At the GGA-PBEsol level, BaPd2 [P6/mmm] shows a lowest optical-branch frequency at the BZ center (negative for an imaginary mode) of 70.97 cm-1.

At the r²SCAN+rVV10 level, Sn3Ge3Se2Te4 [Cm] (P = 4.5 GPa) shows a lowest optical-branch frequency at the BZ center (negative for an imaginary mode) of 48.74 cm-1.

According to EAM (force field), TaW4 [R-3m] (+2% biaxial strain in the (11-20) plane) has a lowest optical-branch frequency at the BZ center (negative for an imaginary mode) of 131.4 cm-1.

At the MEAM (force field) level, 27R-SiC (uniaxially strained by -3% along [1-100]) shows a lowest optical-branch frequency at the BZ center (negative for an imaginary mode) of 85.87 cm-1.

At the HISS+SOC level, InSnSb [F-43m] shows a lowest optical-branch frequency at the BZ center (negative for an imaginary mode) of 71.90 cm-1.

According to GGA-PBEsol, CaNiPd [Imma] has a lowest optical-branch frequency at the BZ center (negative for an imaginary mode) of 96.14 cm-1, an electron-phonon coupling constant λ of 0.209 and a mean free path le of conduction electrons at 300 K of 6.850 nm.

According to HSE, LaIrRh [Imma] has a lowest optical-branch frequency at the BZ center (negative for an imaginary mode) of 50.07 cm-1.

According to r²SCAN, NaAlH4 [Cmcm] (remark: doubtful: two programs disagree under PBEsol) has a lowest optical-branch frequency at the BZ center (negative for an imaginary mode) of 46.62 cm-1.

At the r²SCAN level, NaGeO6I [P312] shows a lowest optical-branch frequency at the BZ center (negative for an imaginary mode) of 161.9 cm-1.

According to MEAM (force field), δ-Pd2Al3 [P-3m1] (at 1.5 GPa) has a lowest optical-branch frequency at the BZ center (negative for an imaginary mode) of 93.11 cm-1.

According to GGA-PBEsol, Ta3Nb4 [I4/mmm] (biaxially strained by -2.4% in the (001) plane) has a lowest optical-branch frequency at the BZ center (negative for an imaginary mode) of 42.80 cm-1.

At the GGA-PBEsol level, BaZnGe [P63/mmc] (biaxially strained by +1.6% in the (0001) plane) shows a lowest optical-branch frequency at the BZ center (negative for an imaginary mode) of 64.12 cm-1.

At the r²SCAN level, Na2ZnCl4 [Cmmm] shows a lowest optical-branch frequency at the BZ center (negative for an imaginary mode) of 73.81 cm-1, a relative permittivity εr (electronic contribution, averaged over directions) of 2.598 and a directionally averaged long-wavelength refractive index of 1.612.

According to GGA-PBEsol, SrPbHf2O6 [Imm2] (uniaxially strained by +1% along [001]) has a lowest optical-branch frequency at the BZ center (negative for an imaginary mode) of 40.63 cm-1, a relative permittivity εr (electronic contribution, averaged over directions) of 5.418 and a directionally averaged long-wavelength refractive index of 2.328.

According to r²SCAN, K4H2ClBr [P2/m] (biaxially strained by +3% in the (001) plane) has a lowest optical-branch frequency at the BZ center (negative for an imaginary mode) of 51.50 cm-1.

At the GGA-PBEsol level, Sc3Mn2Zn [P4/mmm] shows a lowest optical-branch frequency at the BZ center (negative for an imaginary mode) of 96.47 cm-1.

According to DFT-LDA, ordered HgGe0.5Si0.5As2 [I-42m] has a lowest optical-branch frequency at the BZ center (negative for an imaginary mode) of 20.21 cm-1.

At the BLYP level, Ag3AsSe4 [P-43m] shows a lowest optical-branch frequency at the BZ center (negative for an imaginary mode) of 23.52 cm-1.

At the GGA-PBEsol level, CeIrPt [Imma] shows a lowest optical-branch frequency at the BZ center (negative for an imaginary mode) of 40.81 cm-1.

At the SevenNet-l3i5+D3(BJ) (machine-learned potential) level, SrNbNO2 [I4cm] (-0.5% uniaxial strain along [110]) shows a lowest optical-branch frequency at the BZ center (negative for an imaginary mode) of 106.7 cm-1.

According to r²SCAN, ordered Mg0.25Cd0.75O [P-4m2] has a lowest optical-branch frequency at the BZ center (negative for an imaginary mode) of 55.04 cm-1, a mean κ_lat (T = 300 K) of 12.69 W m⁻¹ K⁻¹, a lattice contribution to the thermal conductivity normal to the c axis at 300 K of 15.18 W m⁻¹ K⁻¹, a lattice contribution to the c-axis thermal conductivity at 300 K of 7.729 W m⁻¹ K⁻¹ and a lattice thermal conductivity (κxx + κyy + κzz)/3 at 300 K with one isotope per element of 13.16 W m⁻¹ K⁻¹.

At the GGA-PBEsol level, ordered AlP0.4As0.4Sb0.2 [Imm2] (P = 6 GPa) shows a lowest optical-branch frequency at the BZ center (negative for an imaginary mode) of 46.37 cm-1, a mean κ_lat (T = 300 K) of 16.44 W m⁻¹ K⁻¹ and a lattice thermal conductivity (κxx + κyy + κzz)/3 at 300 K with one isotope per element of 16.52 W m⁻¹ K⁻¹.

According to GGA-PBEsol, CaIrSn [P4/nmm] ((001) biaxial strain, ε∥ = +3%, ε⊥ = 0) has a lowest optical-branch frequency at the BZ center (negative for an imaginary mode) of 75.44 cm-1.

According to r²SCAN+D3(BJ), CaZnOS [P63mc] (uniaxially strained by +1.5% along [11-20]) has a lowest optical-branch frequency at the BZ center (negative for an imaginary mode) of 71.42 cm-1, a relative permittivity εr (electronic contribution, averaged over directions) of 4.458 and a directionally averaged long-wavelength refractive index of 2.111.